ordered Ge0.25Si0.75 [#115], As interstitial (As_{i}), an ordered alloy
functional: hybrid DFT (HSE06)
As–Ge nearest-neighbour bond length for charge +1: 2.32 angstrom
As–Si nearest-neighbour bond length for charge 0: 2.26 angstrom
As–Si nearest-neighbour bond length for charge -1: 2.25 angstrom